Simulation summary

interstitial H near the interface of Al2O3 on As-terminated In0.5Ga0.5As(001), 9.2 Å into the In0.5Ga0.5As from interface 1, the upper As-terminated (001) face of In0.5Ga0.5As against Al2O3, bonded to 1 As + 1 In at charge +1, bonded to 1 Ga at charge -1 by HISS (remark: one site in one model; shallow levels aren't counted) => stable charge from the valence band maximum to the conduction band minimum of In$_{0.5}$Ga$_{0.5}$As 1 e